DFT (PBEsol) predicts that tetragonal CuScGeS4 (space group I-4, no. 82) has a calculated band gap of 1.2 eV.